[HISS] Si dangling bond with mixed back-bonding (two C, one N) near nitrided-SiO2-covered 4H-SiC(11-20), 0.6 Å into the 4H-SiC from interface 1, total charge 0, reaction: Si• + H2O → Si-OH + H (remark: one path at one site in one model; an end point may not be fully relaxed; not checked against measurements): initial-state energy on the reaction path, measured from the bare neutral dangling bond and isolated H2O = 0.20 eV, ΔEFS vs. DB⁰ + H2O(g) = 0.22 eV